Simulation summary

ZrOSe (space group Pnma, No. 62) / r²SCAN+rVV10 / formation energy: -2.65 eV per atom
SnCuO3 (space group Ibca, No. 73) / r²SCAN+U / calculated density: 6.60 g cm⁻³ / decomposition energy ΔEd (compound minus competing phases): 63 meV atom⁻¹
ZrAsF (space group P2) / r²SCAN+rVV10 / mean atomic volume: 16.9 Å³/atom
AlAgF5 (space group C2/c, No. 15), (20-1) facet / DFT-r2SCAN (remark: may be polar) / surface energy σ: 0.64 J/m²
TaMg3O5 (space group P1, No. 1) / DFT-r2SCAN / formation energy: -2.93 eV per atom
fct PtFe / DFT-r2SCAN / magnetization μ_0M (r2SCAN): 1.49 T / magnetic anisotropy field μ₀H_K calculated self-consistently with r²SCAN: 17.1 T / upper bound on the magnetic energy product calculated self-consistently with r²SCAN: 442 kJ/m³ / magnetic hardness parameter κ (self-consistent r2SCAN): 2.40
V2Se3 (space group R-3c, No. 167) / r²SCAN+rVV10 (remark: the magnetic order is undecided) / magnetic moment per atom: 0.80 μB/atom
MoSnBaO6 (space group P-1, No. 2) / DFT-r2SCAN / mean atomic volume: 15.2 Å³/atom
Ni2La2Se5 (space group C2, No. 5) / r²SCAN+rVV10 / formation energy: -1.39 eV per atom
Cu2CdSiS4 (space group I-42m), (001) surface / r²SCAN+rVV10 (remark: may be polar) / surface energy σ: 1.49 J/m²
Cu3Nb2N3S (space group P1) / r²SCAN+rVV10 / magnetic moment per atom: 0.00 μB/atom
Mg3InN3 (space group P41) / DFT-r2SCAN / formation energy: -0.67 eV per atom
Ag3InGeO5 (space group P2/c) / DFT-r2SCAN / calculated density: 7.27 g cm⁻³ / decomposition energy ΔEd (compound minus competing phases): 43 meV atom⁻¹ / atomization energy per atom: 3.96 eV per atom / electronic DOS g(EF): 0.04 per eV per atom
HfMgLu2O6 (space group P2_1/c, No. 14) / r²SCANh / computed minimum direct band gap: 4.63 eV / computed band gap including spin-orbit coupling: 4.27 eV / calculated density: 9.53 g cm⁻³ / decomposition energy ΔEd (compound minus competing phases): 82 meV atom⁻¹
VO (space group Pmmn, No. 59) / r²SCAN+rVV10 / formation energy: -2.28 eV per atom [lab value: VO (Fm-3m): formation enthalpy -431 kJ/mol, or -2.23 eV/atom (298 K)]
CoMn5Ge2 (space group Amm2, No. 38), (011) facet / DFT-r2SCAN / surface energy σ: 1.21 J/m²
NbAlMg2O6 (space group R3, No. 146) / DFT-r2SCAN / bulk modulus B: 176 GPa
Pd7RhSe8 (space group P-4) / DFT-r2SCAN / highest magnetic moment on any atom: 0.68 μ_B / saturation magnetization: 0.00 T / unsigned degree of spin polarisation at EF: 0.00 % / lowest energy among non-FM spin configurations, referenced to FM: -8 meV per magnetic atom
Al2Pd3S6 (space group Im-3m, No. 229) / DFT-HSE06 / computed Eg: 0.68 eV
CuO (space group C2/c) / r²SCAN+U+rVV10 / calculated density: 6.77 g cm⁻³ [lab value: CuO (tenorite, C2/c): density 6.5 g/cm³]
AlTiSe3 (space group Pnma) / r²SCAN+rVV10 (remark: the magnetic order is undecided) / magnetic moment per atom: 0.20 μB/atom
MoNi2Cu (space group Fm-3m) / DFT-r2SCAN / magnetic moment per atom: 0.00 μB/atom
BiCu3Fe4O12 (space group R-3) / DFT-r2SCAN / mean atomic volume: 9.9 Å³/atom
Ba3Zn3Bi4 (space group I-43d) / DFT-r2SCAN / magnetic moment per atom: 0.00 μB/atom